Calculated properties

| Compound | Space group | Functional | Minimum optical phonon frequency ω_min at the Γ point (imaginary modes negative) [cm^-1] |
|---|---|---|---|
| TaV2RuCN3 | P3m1 | PET-OMAD-S (machine-learned potential) | 94.66 |